First-principles data

[r²SCAN] CoPS (cobalt phosphosulfide) (Pmn2_1), (100)-oriented surface, film thickness 13.4 Å: E_surf = 1.71 J m⁻²
[SG4] Zr4C2SbS (P-6m2), (11-20)-oriented surface, film thickness 8.5 Å (remark: doubtful: it includes the strain energy of another functional's geometry): E_surf = 2.21 J m⁻²
[r²SCAN] ScAlGe (P4/nmm), (100)-oriented surface, film thickness 11.6 Å: E_vac − E_F = 3.85 eV
[r²SCAN] CuGaOS (P2_1/c), (001)-oriented surface, film thickness 8.8 Å: CBM depth below vacuum = 3.72 eV
[HSE] SrCa2Zn2Si2 (R-3m), neutral Sr-on-Ca antisite, 28-atom cell: N(E) within ~0.4 eV of E_F = 0.299 states/eV per atom
[GGA-PBEsol] Cr3C2 (chrome carbide) (R-3c), (0001)-oriented surface, film thickness 4.5 Å: net magnetization = 0.37 μB per atom
[DD-r²SCANH] CaBi2SnO6 (R3), N_O center (4-fold site), 1 out of 18 (remark: doubtful: the cells may differ in a second way, such as a distortion that only some of them made, so their differences needn't come from the stated change): calculated widest gap in the density of states around E_F = 2.941 eV, calculated HOMO-LUMO energy gap ΔE_HL = 2.941 eV
[HSE] SnHgS2 (P-1), (001)-oriented surface, film thickness 9.2 Å: valence band maximum below the vacuum level = 6.28 eV
[PBEsol+SOC] TiMn2Sb (Fm-3m): net magnetization = 0.23 μB per atom
[mBEEF] As2S2Se, two-dimensional crystal: CBM depth below vacuum = 3.70 eV
[r²SCAN+rVV10] MgZrNb2O8 (P2), Y substituting for Zr, 1 in 4 (remark: doubtful: it includes the strain energy of another functional's geometry): substitution energy = 2.45 eV
[GGA-PBEsol] BaCaPb4 (Pnma): volume = 32.4 A^3/atom
[r²SCAN] TaWCo3Ni3 (Amm2): N(E) within ~0.4 eV of E_F = 0.672 states/eV per atom
[HSE] Ti2VO6 (P42/mnm), neutral H interstitial, 36-atom cell, from the pure elements (remark: doubtful: it includes the strain energy of another functional's geometry): E_f = 1.57 eV
[PET-OMat-S (machine-learned potential)] MgNb2Ir2 (P4/mbm), W substituting for Nb, 1 in 12: substitution energy = 0.83 eV
[r²SCAN] TaNb2Mo5 (I4/mmm): unit-cell parameter a = 4.527 angstrom, c-axis lattice parameter = 12.81 angstrom
[SOGGA] TaNb2Co9 (R-3m) (remark: doubtful: it includes the strain energy of another functional's geometry): formation energy per atom = -0.24 eV/atom
[r²SCAN+D3(BJ)] HgSe (mercury selenide) (Pnma), two-dimensional crystal, 2-layer: calculated electronic band gap = 0.88 eV [experiment: bulk HgSe (F-43m): band gap = 0.0 eV (zero-gap material)]
[r²SCAN+D3(BJ)] In4Ga4Se7Te (P1), Te_In^{×} center (site 4 of 4), supercell of 32 atoms: mean outward displacement of first-shell atoms from the defect site = 0.201 angstrom, maximum change in position of a host atom = 0.902 angstrom
[optPBE-vdW] MnV2S6 (C2/m) (remark: doubtful): net magnetization = 0.09 μB per atom
[HISS] Zr3Ti2Sb3 (P6_3/mcm), W_Ti center, 1 out of 8: N(E) within ~0.4 eV of E_F = 0.606 states/eV per atom
[revTPSS] Cs2LiCoC6N6 (Fm-3m), neutral C interstitial, 32-atom cell, from the pure elements (remark: doubtful: it includes the strain energy of another functional's geometry): E_f = 7.10 eV
[r²SCAN] Ga2Al2NP3 (P1), neutral Al vacancy (next to 2 N), 32-atom cell: maximum change in position of a host atom = 0.596 angstrom
[HSE12s] NaBH3 (P-1), B_i^{×} center, supercell of 60 atoms: calculated widest gap in the density of states around E_F = 2.465 eV, calculated HOMO-LUMO energy gap ΔE_HL = 2.289 eV, cell spin magnetic moment = 1 Bohr magnetons, largest local spin magnetic moment μ_spin = 0.073 Bohr magnetons
[HSE] PdAu3In3Sn3 (P3m1) (remark: doubtful: it includes the strain energy of another functional's geometry): formation energy per atom = -0.28 eV/atom
[MACE-MPA-0 (machine-learned potential)] Zn5HgSe4Te2 (P31m): formation energy per atom = -0.55 eV/atom
[r²SCAN+D3(BJ)] Ti2NbTe6 (C2/m): volume = 27.7 A^3/atom
[HSE] Hf4C2AsSe (P-6m2), (11-20)-oriented surface, film thickness 5.1 Å: calculated electronic band gap = 0.00 eV
[r²SCAN] CdZn2STe2 (Imm2), (100)-oriented surface, film thickness 12.6 Å: valence band maximum below the vacuum level = 5.51 eV
[r²SCAN] VPt2Ni (F222): volume = 13.5 A^3/atom
[r²SCAN] Li2MnF5 (C2/c), neutral F vacancy (next to 3 Li and 1 Mn), 32-atom cell: cell spin magnetic moment = 1 Bohr magnetons, largest local spin magnetic moment μ_spin = 4.219 Bohr magnetons
[HSE] YScCr2O8 (I-4m2), (100)-oriented surface, film thickness 10.4 Å: net magnetization = 0.17 μB per atom